amorphous mixed oxide of indium, gallium and zinc in the atomic proportions 2:3:1, Ga atom (with a share of the trapped electrons; neighbours O at 1.86, 1.92, 2.01 and 2.35 Å; nearest metal In at 2.76 Å; 3.54 Å from the defect) at an O vacancy holding one H (charge -1; as H on metal; the missing O was bonded to 2 In, 1 Ga and 1 Zn; nearest metals In at 2.1 Å, Zn at 2.1 Å, Ga at 2.3 Å, In at 2.9 Å and Ga at 3.4 Å) by r²SCAN ΔSCF (remark: not checked against measurements; a learned potential made the glass; it may ionize in a larger cell; metals trap two of the electrons, and in HSE06 such forms are almost never as stable as charge +1; without the cell's charged background, about 0.2 eV higher per unit of positive charge) → core-level Ga 2p binding-energy shift (relative to its element's mean in the defect-free film) -0.45 eV
amorphous gallium zinc oxide with an atomic Ga:Zn ratio of 2:1, Ga atom (neighbours O at 1.78, 1.87, 1.94 and 1.95 Å; nearest metal Ga at 2.84 Å; 3.63 Å from the defect) at an O vacancy (charge +2; the missing O was bonded to 3 Ga; nearest metals Ga at 2.3 Å, Ga at 2.4 Å, Ga at 2.7 Å, Zn at 2.9 Å and Ga at 3.1 Å) by r²SCAN ΔSCF (remark: not checked against measurements; a learned potential made the glass; includes a lasting rearrangement of the glass; without the cell's charged background, about 0.2 eV higher per unit of positive charge) → core-level Ga 2p binding-energy shift (relative to its element's mean in the defect-free film) 1.08 eV
amorphous Ga2O3 (a-Ga2O3), Ga atom (with a share of the trapped electrons; neighbours O at 1.91, 1.93 and 1.95 Å; nearest metal Ga at 2.45 Å; 1.14 Å from the defect) at an O vacancy with one H 2.5 Å away (charge -1; as H on metal; the missing O was bonded to 3 Ga; the metals nearest to the vacant site are Ga at 1.1 Å, Ga at 1.6 Å, Ga at 2.5 Å, Ga at 3.1 Å and Ga at 3.4 Å) by r²SCAN ΔSCF (remark: not checked against measurements; a learned potential made the glass; metals trap two of the electrons; without the cell's charged background, about 0.2 eV higher per unit of positive charge) → core-level Ga 2p binding-energy shift (relative to its element's mean in the defect-free film) -0.08 eV
amorphous gallium zinc oxide with an atomic Ga:Zn ratio of 5:1, Ga atom (neighbours O at 1.82, 1.86, 1.88 and 1.92 Å; nearest metal Zn at 2.94 Å; 3.13 Å from the defect) at interstitial H (charge +1; as a hydroxyl; nearest metals Ga at 2.4 Å, Zn at 2.6 Å, Ga at 2.6 Å, Zn at 3.1 Å and Ga at 3.1 Å) by HSE06 ΔSCF on r²SCAN geometries (remark: not checked against measurements; a learned potential made the glass; includes a lasting rearrangement of the glass; without the cell's charged background, about 0.2 eV higher per unit of positive charge) → core-level Ga 2p binding-energy shift (relative to its element's mean in the defect-free film) 0.28 eV
amorphous gallium zinc oxide with an atomic Ga:Zn ratio of 1:1, Ga atom (neighbours O at 1.87, 1.88 and 1.90 Å; H at 1.54 Å; nearest metal Zn at 3.08 Å; 1.54 Å from the defect) at an O vacancy holding two H (charge 0; as two H on metals; the missing O was bonded to 2 Ga and 1 Zn; nearest metals Ga at 1.8 Å, Ga at 2.1 Å, Zn at 2.1 Å, Ga at 3.5 Å and Zn at 3.7 Å) by HSE06 ΔSCF on r²SCAN geometries (remark: not checked against measurements; a learned potential made the glass) → core-level Ga 2p binding-energy shift (relative to its element's mean in the defect-free film) 0.08 eV
Al2O3 on Al0.25Ga0.75N(0001), Ga atom (bonded to 1 O at 1.91 Å and 3 N at 1.93 to 1.97 Å; 3.5 Å from the defect's centre; 0.9 Å into the Al0.25Ga0.75N from the interface at the Ga face (0001) of Al0.25Ga0.75N) at interstitial H (charge +1; 0.7 Å into the amorphous Al2O3 from the interface at the Ga face (0001) of Al0.25Ga0.75N) in a stack by PBEsol ΔSCF on HSE06 geometries (remark: atoms' shifts narrowly missed their lab check; one small model of the interface; the glass has partly ordered; a bond of the stack has broken) → core-level Ga 2p binding-energy shift (relative to the same atom without the defect) 0.37 eV, initial-state part of the Ga 2p shift (relative to the same atom without the defect) 0.37 eV, final-state (screening) part of the Ga 2p shift (relative to the same atom without the defect) 0.00 eV
amorphous indium gallium oxide with an atomic In:Ga ratio of 1:1, Ga atom (neighbours O at 1.81, 1.83, 1.85 and 1.87 Å; nearest metal Ga at 2.95 Å; 2.35 Å from the defect) at interstitial H (charge +1; as a hydroxyl; nearest metals Ga at 2.3 Å, Ga at 2.4 Å, Ga at 2.7 Å, Ga at 2.8 Å and In at 2.9 Å) by r²SCAN ΔSCF (remark: not checked against measurements; a learned potential made the glass; without the cell's charged background, about 0.2 eV higher per unit of positive charge) → core-level Ga 2p binding-energy shift (relative to its element's mean in the defect-free film) 0.72 eV
zinc-blende GaP in F-43m, Zn on Ga's site next to a vacancy of P, charge +2, atom: Ga with 3 P at 2.29 to 2.30 Å, 2.9 Å from the defect by r²SCAN ΔSCF (remark: such values missed their lab check, which had only other elements; one k-point can split like atoms by about 0.3 eV) → core-level Ga 2p binding-energy shift (relative to the perfect crystal) 1.13 eV, initial-state part of the Ga 2p shift (relative to the perfect crystal) 1.23 eV, final-state (screening) part of the Ga 2p shift (relative to the perfect crystal) -0.10 eV
amorphous mixed oxide of indium, gallium and zinc in the atomic proportions 3:2:1, nearest metal to an H on metal at an O vacancy holding one H (charge -1; with two electrons trapped on metals) by r²SCAN ΔSCF (remark: not checked against measurements; a learned potential made the glass; without the cell's charged background, about 0.2 eV higher per unit of positive charge; most sites may ionize in a larger cell; some sites include a lasting rearrangement of the glass; most sites are probably less stable than at charge +1) → core-level Ga 2p binding-energy shift (relative to its element's mean in the defect-free film, mean over 15 sites where that is Ga) -0.06 eV, core-level Ga 2p binding-energy shift (relative to its element's mean in the defect-free film, lowest of 15 sites where that is Ga) -0.46 eV, core-level Ga 2p binding-energy shift (relative to its element's mean in the defect-free film, highest of 15 sites where that is Ga) 0.61 eV, core-level Ga 2p binding-energy shift (relative to its element's mean in the defect-free film, mean over the 7 sites where it's bonded to 3 O and 1 H) 0.04 eV, core-level Ga 2p binding-energy shift (relative to its element's mean in the defect-free film, mean over the 8 sites where it's bonded to 4 O and 1 H) -0.14 eV, core-level In 3d binding-energy shift (relative to its element's mean in the defect-free film, mean over 12 sites where that is In) -0.12 eV
amorphous SiO2/amorphous InGaZnO4 heterostructure, Ga atom (bonded to 4 O at 1.81 to 1.97 Å; 2.7 Å from the defect's centre; 3.0 Å into the amorphous InGaZnO4 from the interface) at an O vacancy with added Cl (charge +1; 2.5 Å into the amorphous InGaZnO4 from the interface) in a stack by r²SCAN ΔSCF on HSE06 geometries (remark: atoms' shifts narrowly missed their lab check; one small model of the interface; includes a wider rearrangement of the stack) → core-level Ga 2p binding-energy shift (relative to the same atom without the defect) 0.51 eV
amorphous In-Ga-Zn oxide (In:Ga:Zn = 1:2:1), Ga atom (neighbours O at 1.79, 1.84 and 1.91 Å; H at 1.61 Å; nearest metal Ga at 2.82 Å; 1.61 Å from the defect) at an O vacancy holding one H (charge +1; as H on metal; the missing O was bonded to 1 In and 2 Ga; nearest metals Ga at 1.9 Å, In at 2.1 Å, Ga at 2.4 Å, Zn at 2.8 Å and In at 3.6 Å) by r²SCAN ΔSCF (remark: not checked against measurements; a learned potential made the glass; without the cell's charged background, about 0.2 eV higher per unit of positive charge) → core-level Ga 2p binding-energy shift (relative to its element's mean in the defect-free film) 0.37 eV
4H-SiC, complex of a C monovacancy and a Ga atom occupying a Si lattice site, 4H polytype, charge -1, on the C site with 4 Si at 1.89 Å and the Si site with 4 C at 1.89 to 1.90 Å, atom: Ga with 3 C at 1.99 to 2.08 Å, part of the defect by HSE06 ΔSCF on r²SCAN geometries (remark: such values missed their lab check, which had only other elements) → core-level Ga 2p binding-energy shift (relative to Ga on Si's site at charge -1) 0.25 eV